compound; space group; system; theory; remark; result; observed
Li2 O1; P4₂/mnm, no. 136; -; r2SCAN meta-GGA; -; "rigidity modulus 31 GPa; Young's modulus E 80 GPa"; Li2 O1 (Fm-3m): Young's modulus 140 GPa (ceramic)
Ag1 Ba1 Dy1 Te3; Cmcm, no. 63; -; r2SCAN+rVV10; -; bulk modulus B0 41 GPa; -
MgCdHf2N4; R3m; -; r2SCAN+rVV10; -; formation energy -1.30 eV per atom; -
Li5BaYCdBiSb3; P3m1; (01-13) surface; r2SCAN meta-GGA; -; surface energy 0.51 J/m^2; -
Co2 Si2 Ta1 V1; Pmn2₁, no. 31; -; r2SCAN meta-GGA; -; "ρ0λ 56.9 10⁻¹⁶ Ω m²; resistivity–mean free path product along the most favorable axis 38.9 10⁻¹⁶ Ω m²; resistivity–mean free path product along the least favorable axis 94.1 10⁻¹⁶ Ω m²; spin polarization of the current (negative for minority spin) 0.00 %"; -
ZrW2N4; P-31m; -; r2SCAN meta-GGA; -; magnetic moment per atom 0.00 Bohr magnetons per atom; -
Ca3 O4 V1; Pm3̄m, no. 221; temperature: 300; Boltzmann equation in r2SCAN+U; without scattering by spins; "κl,avg (300 K, phonon BTE, r2SCAN+U) 17.11 W/m·K; lowest directional κL at 300 K (r2SCAN+U, phonon BTE) 17.11 W/m·K; κL,max/κL,min at 300 K from the r²SCAN+U phonon BTE 1.00"; -
Se1 Te1 W1; P6₃mc, no. 186; carriers: holes; a model fitted to full electron-phonon transport (PBEsol, on bands fitted to HSE06's, with spin-orbit coupling); -; optimised power factor S²σ for hole doping (directional mean, model calibrated on full matrix elements) 29 μW/(cm K²); -
S2 Se1 Te1 W2; Cm, no. 8; -; DD-r2SCANH with spin-orbit coupling; -; minimum direct energy gap less the fundamental gap with the dielectric-dependent hybrid DD-r²SCANH 0.21 eV; -
B2 C2 Re1 W2; P6₃mc, no. 186; -; r2SCAN meta-GGA; -; "D_calc 14.43 g/cc; energy relative to competing phases 69 meV atom⁻¹; cohesion energy 7.53 eV per atom; density of states at the Fermi energy 0.26 per eV per atom"; -
As2 S1 Se2; R3̄m, no. 166; -; HSE06 hybrid DFT; -; calculated E_gap 0.86 eV; As2 S1 Se2 (amorphous): optical gap 1.62 eV (298 K, photon energy where absorption coefficient is about 8 cm-1, optical transmission)
TiCo6Be2Ga3; Immm; -; r2SCAN meta-GGA; -; "maximum local magnetic moment 0.76 μB; saturation magnetic polarisation Js 0.00 T; absolute value of the spin polarization at EF 0.00 %; ferromagnetic stabilization energy relative to the lowest competing magnetic order -8 meV per magnetic atom"; -